At the r2SCAN+U level, Na2Li3FeO4 (space group Pnnm) (at 300 K) shows a κL,a of 2.6 W m⁻¹ K⁻¹, a lattice thermal conductivity along the b axis of 2.4 W m⁻¹ K⁻¹ and a LTC along the c-axis of 2.9 W m⁻¹ K⁻¹.
At the r2SCAN level, Ca2 O9 Pb1 Si3 (space group #2) (evaluated at temperature T = 600 K) shows a κL,a of 1.3 W m⁻¹ K⁻¹, a lattice thermal conductivity along the b axis of 1.3 W m⁻¹ K⁻¹ and a LTC along the c-axis of 1.1 W m⁻¹ K⁻¹.